According to DFT (PBEsol), Bi substituting for Mg in geikielite (MgTiO3) in R-3 (1 in 8) has a theoretical widest gap near the Fermi level of 2.489 eV and a theoretical gap between filled and empty levels of 0.000 eV. Experiment gives undoped MgTiO3 (geikielite, R-3) a band gap of 3.7 eV.

According to DFT (PBEsol), Zr<sub>2</sub>NiGe<sub>2</sub> (001) in C2/m, #12 (8.5 Å film) has a surface energy of 1.94 J/m².

At the RPA@r2SCAN level, Sr2TaNbN2O4 in I4 shows a formation energy of -2.52 eV per atom.

At the r2SCAN meta-GGA level, a neutral vacancy on the antimony sublattice in SbVO<sub>4</sub> in I4<sub>1</sub>md, #109 (24-atom cell) shows a mean outward shift of the defect site's first shell of neighbours of 0.170 Å and a largest shift of a host atom of 0.386 Å.

At the r2SCAN meta-GGA level, IrRh2Pt in R-3m shows a lattice constant a of 2.719 Å, a lattice constant c of 26.69 Å, a density of 17.29 g/cm³, a mean distance to the nearest neighbour of 2.683 Å and a shortest distance between two atoms of 2.672 Å.

According to r2SCAN+SOC, the (10-10) surface of Sc6ZnTe2 in P-62m (13.3 Å film) has a work function of 3.46 eV.

At the OFR2 level, platinum replacing iridium in FeIr<sub>3</sub> in Pm-3m, #221 (16.7% Pt) shows a spin polarisation near the Fermi level of 21.59 % and a net spin moment of the cell of 6.965 μB.

According to HSE06 hybrid DFT, a (010)-oriented barytocalcite BaCaC2O6 surface (slab thickness = 10.4 Å) has a theoretical band gap of 5.60 eV.

According to MS-PBEl, a neutral P-on-Sb antisite in Ca2Sc2Sb2P in I4/mmm (35-atom cell) has a density of states within about 0.4 eV of the Fermi level of 0.577 states/eV per atom.

According to PBEsol+DMFT, TaNbSnTe<sub>6</sub> in Cm, #8 has a largest lasting moment of a d shell in the paramagnet of 0.177 μB, a largest instantaneous moment of a d shell of 1.758 μB and a mass enhancement of the quasiparticles of 1.057.

According to HSE06 hybrid DFT, Hf<sub>2</sub>NbIr<sub>9</sub> in P-3m1, #164 has a transverse speed of sound in a polycrystal of 3.231 km/s and an elastic Debye temperature of 432.4 K.

According to DFT-LDA, a neutral P-on-Al antisite defect (P_Al) (site 3 of 5) in rhombohedral InGaAl5P7 in R3m, No. 160 (42-atom simulation cell, with respect to the elemental phases) (remark: doubtful: it includes the strain energy of another functional's geometry) has a formation energy of 2.92 eV.